According to r²SCAN+rVV10, the band of the antisymmetric deformation of CH3 bonded to C (mixed with the antisymmetric deformation of CH3 bonded to N; 12 modes per cell) at the reacting site after the step N-H* + Mo(NtBu)2(NMe2)2 → N-Mo(NtBu)2(NMe2)* + HNMe2 on β-Si3N4(0001) functionalized with NH2 at 6.0/nm² and NH at 6.0/nm² (1.5 nm² supercell) (remark: not checked against measurements; the product may have lower forms) has an infrared intensity per cell for polarization perpendicular to the surface of 7.6 km/mol.
According to TASK on r²SCAN geometries, N-substituted CdTe (F-43m, 3.12% N occupancy on the Te site, 4.5×10²⁰ cm⁻³) (neutral dopants in a periodic supercell, lattice constants fixed at the undoped r2SCAN+rVV10 values, without SOC) (remark: not checked against measurements) has a doping-induced shift of the lowest level of the split conduction band edge of -0.253 eV, a fraction of conduction-band-edge spectral weight in the lowest of the split levels of 82 %, an energy of the second-lowest split conduction-band-edge level in the doped crystal relative to the undoped edge of 0.710 eV and a Bloch spectral weight of the next-to-lowest level of the split CB edge of 12 %.
At the r²SCAN + harmonic transition-state theory level, nitrogen hopping between interstitial positions in intermetallic Ni3Al in Pm-3m (NH3 and H2 partial pressures of 1 bar each, dilute-solution approximation, compound formation neglected) (remark: not checked against measurements; run without spin, though r2SCAN would give the crystal moments; beyond the dilute limit, so only a formal value) shows a log₁₀[Φ/(atoms m⁻¹ s⁻¹)] at 800 °C of 11.7.
At the HSE06 hybrid DFT level, H interstitial near the amorphous Al2O3/amorphous SiO2 interface (3.6 Å deep in the amorphous SiO2 measured from interface #1, number of bonds: 1 to O for charge +1 e, 1 to Si for charge -1 e) (remark: one site in one model; a metastable level; its depth differs with its charge; this method missed its lab check; includes rebonding) shows a ΔQ = (Σ mi ΔR_i²)^½ between charge states 0 and -1 of 8.9 amu^½ Å.
At the LAK on r²SCAN geometries level, an In atom (bonded to 6 O at 2.07 to 2.53 Å) in amorphous In-Ga mixed oxide with a molar In-to-Ga ratio of 1:1 (quenched, defect-free, sample ID 7) (remark: such values missed their lab check, which had only other elements; a learned potential made the glass) shows a ¹¹⁵In NMR quadrupolar coupling parameter C_Q of 283 MHz.
At the HSE06 hybrid DFT level, oxygen vacancy near the a-Y2O3/a-SiO2 interface (1.3 Å from interface 1 in a-Y2O3, coordinated by 4 Y) (remark: one site in one model) shows a spin-only total magnetic moment of the supercell, charge state 0 of 0.00 Bohr magnetons and a shortest Y-Y distance across the vacancy in charge state 0 of 3.39 angstrom.
At the HSE06 ΔSCF level, an O atom (bonded to 1 H at 0.97 Å and 3 Al at 1.91 to 1.98 Å; bonded to the added H; 1.8 Å into the amorphous Al2O3 from the interface) at interstitial H (charge +1; 1.1 Å into the amorphous Al2O3 from the interface) in a stack of amorphous Al2O3/amorphous InGaZn4O7 heterostructure (remark: atoms' shifts narrowly missed their lab check; one small model of the interface) shows an O 1s binding energy shift relative to the average inside the defect-free amorphous Al2O3 of 2.13 eV.
At the DD-r²SCAN + one-dimensional multiphonon theory with HSE06 coupling level, a vacancy of As in zinc-blende AlAs in F-43m (net spin 0 μB at charge +1 and 1 μB at charge 0) (remark: one charge is never the lowest (negative U); the carrier changes its orbital on the way; from an extrapolated curve; other routes probably dominate; such values missed their lab check badly, and real capture can be far faster) shows a direct multiphonon electron capture cross-section at 300 K, charge state +1 of 2.8e-18 cm².
According to binary-encounter-Bethe (BEB) theory on G0W0 levels//ωB97X-D3(BJ), gaseous phenol (remark: this method missed its lab check) has a maximum of the total ionization cross section σ_ion(E) for electron collisions of 15.7 Å².
At the HSE06 hybrid DFT level, the (V_O + C_Al) complex in corundum (Al2O3) (N↑ − N↓ equivalent to 0 μB at q = +1 and 1 μB at q = 0, higher-lying local minimum at q = 0) (remark: one charge is never the lowest (negative U); such values missed their lab check) shows a free-to-bound emission linewidth at 0 K (electron capture in charge state +1) of 0.82 eV and a FWHM at 0 K of the luminescence from hole capture by a centre of charge 0 of 0.84 eV.
At the DFT (PBEsol) level, W_Al at the CSL interface between Al3Sc(111) and wurtzite AlN(000-1) with N termination of the AlN (solute coverage 1 atom per 1.16 nm², 4:13 coincidence cell, 13.9° rotation, AlN strained 3.2% and 3.2%) (remark: not checked against measurements; an idealized interface, with no sites tried inside the AlN) shows a min E_seg vs. substitutional solute in bulk Al3Sc (E_seg < 0: segregation favored) of -1.04 eV.
At the r²SCAN+rVV10 level, Co/Cu(111) (single adatom, 3% biaxial compression) (remark: not checked against measurements) shows a lowest hopping diffusion barrier of 0.012 eV.